Simulation summary

Calculations on a Zn atom (bonded to 4 O; 3.11 Å from the defect) at an O vacancy holding one H (charge +1; as H on metal; the missing O was bonded to 1 In and 2 Ga; nearest metals Ga at 1.9 Å, Ga at 2.1 Å, In at 2.3 Å, Zn at 2.8 Å and Zn at 3.1 Å) in amorphous InGaZnO4 with LAK on r²SCAN geometries (remark: such values missed their lab check; a learned potential made the glass; includes a lasting rearrangement of the glass) yield a ⁶⁷Zn NMR quadrupolar coupling parameter C_Q of -25.9 MHz.